DFT results

(001)-oriented Pd₅AuIn₆ surface (P2/m), 14.0 Å film by r²SCAN (remark: doubtful: it includes the strain energy of another functional's geometry) → surface energy σ 0.74 J m⁻²
(100)-oriented YPdBC surface (P4/nmm), 7.4 Å film by r²SCAN+D3(BJ) → surface energy σ 2.14 J m⁻²
(001)-oriented TiVO₄ surface (P2₁/m), 17.9 Å film by SevenNet-l3i5 (machine-learned potential) → surface energy σ 0.75 J m⁻²
(110)-oriented CuPtSb surface (F4̄3m), 6.4 Å film by GGA-PBEsol → surface energy σ 1.01 J m⁻²